Compound, Space group, Theory, Result
Sc2Ru3Al, P63/mmc, r²SCAN, Re εr at 633 nm wavelength -1.9; Im(ε) at 633 nm 25
CaPtInSn, C2/m, r²SCAN, volume per atom 22.6 A^3/atom
Na3Li3Mn2(CO3)2(PO4)2, P1, r²SCAN+U shifted to the HSE06 gap, long-wavelength refractive index 1.59; high-frequency relative permittivity 2.53; n at 589 nm 1.61; birefringence Δn at long wavelengths 0.075; Δn(589 nm) 0.079; Abbe value 64
cupromolybdite (Cu3Mo2O9), -, r²SCAN, elastic tensor component C44 31.7 GPa; elastic tensor component C55 19.1 GPa; elastic tensor component C66 30.7 GPa
BiSAt, P21/m, r²SCAN+rVV10, nearest-neighbour Bi–S distance 2.67 Å; nearest-neighbour Bi–At distance 3.30 Å
LiHgPO4, P-421m, r²SCAN, principal EFG component Vzz at the Li site 0.049 ×10²¹ V/m²; η of the EFG at Li 0.00; magnitude of e²qQ/h at the Li site 0.048 MHz; highest nuclear quadrupole resonance frequency of lithium 0.024 MHz; principal EFG component Vzz at the P site 1.69 ×10²¹ V/m²; η of the EFG at P 0.92
CaBi2InO6, R3, r²SCAN, bulk elastic modulus 115 GPa
Tl5LaS4, C2/m, r²SCAN+rVV10 shifted to the HSE06 gap, long-wavelength refractive index 3.00; high-frequency relative permittivity 9.02; n at 589 nm 3.89; birefringence Δn at long wavelengths 0.102; Δn(589 nm) 0.532; direct optical absorption onset E_onset at 1 μm⁻¹ 1.93 eV
Ba2AuGeSi2, Fmmm, r²SCAN, color coordinate L* 71; a* coordinate in CIELAB color space -1; b* 3; C*ab 3
Y6GeTe2S3, C2/m, r²SCAN, mean Bader effective charge QB of Y 1.70 e; mean Bader effective charge QB of Ge -2.18 e; mean Bader effective charge QB of Te -1.46 e; mean Bader effective charge QB of S -1.70 e
PaCu4Al2, I4/mmm, r²SCAN, ρλ along the worst axis 29.3 ×10⁻¹⁶ Ω m²
ScPt5P, P4/mmm, r²SCAN, E_form -0.92 eV per atom
Co(H2SeO3)2Cl2·2H2O, P21/c, r²SCAN+U+rVV10, 3p orbital population per Cl atom (occupied states) 5.6; band center ε_3p − E_VBM of occupied Cl states -1.38 eV; 2p orbital population per O atom (occupied states) 4.8; band center ε_2p − E_VBM of occupied O states -4.03 eV
CaAl4S7, Pmn21, r²SCAN, 3p orbital population per Al atom (occupied states) 1.6; 3p orbital population per S atom (occupied states) 4.9; band center ε_3p − E_VBM of occupied S states -2.03 eV
NaLuTe2, R-3m, r²SCAN+rVV10, nearest-neighbour Lu–Te distance 3.03 Å; nearest-neighbour Na–Te distance 3.20 Å
ScTiCu4Zn2, P4/mmm, r²SCAN, elastic tensor component C11 226 GPa; elastic tensor component C12 45.3 GPa; elastic tensor component C13 107 GPa; elastic tensor component C33 168 GPa; elastic tensor component C44 74.2 GPa; elastic tensor component C66 19.3 GPa
C4H4CdCl2N6, C2/c, r²SCAN+rVV10, effective mass of electrons in the layer plane 6.3 mₑ; conduction-band density-of-states effective mass 4.9 mₑ; effective density of states in the conduction band at 300 K 2.7e+20 cm⁻³; ΔE to next CB 0.00 eV; hole eff. mass 3.9 mₑ; in-plane hole effective mass 2.6 mₑ
fcc Y, -, r²SCAN, absorption cross section per unit volume of a small sphere in water from 400 to 700 nm 23 μm²/μm³; absorption cross section per unit volume of a small sphere in water from 700 to 1350 nm 6.4 μm²/μm³
Sr2PdO3, Immm, r²SCAN, r2SCAN-calculated gap in the absence of spin-orbit effects 0.58 eV
Na2PdPtO4, P2/m, r²SCAN shifted to the HSE06 gap, long-wavelength refractive index 2.30; high-frequency relative permittivity 5.29; n at 589 nm 2.43; birefringence Δn at long wavelengths 0.403; Δn(589 nm) 0.523; Abbe value 12
MgPdPt4, P21/m, r²SCAN, Re εr at 633 nm wavelength -15; Im(ε) at 633 nm 19
Ba2Ir2Ga, C2/c, r²SCAN, 4p orbital population per Ga atom (occupied states) 2.4; DOS-weighted average of E − EF over occupied Ga 4p states -2.72 eV
Ni5Zn4Ga, P4/mmm, r²SCAN, bulk elastic modulus 171 GPa
C10H18P2Pb, C2/c, r²SCAN+rVV10, energy separation between the two highest valence bands 0.13 eV